Simulation summary

crystal; space group; method; G_VRH [GPa]; E_VRH [GPa]
CTi2O6; C222; SevenNet-0 (machine-learned potential); 22.07; 61.42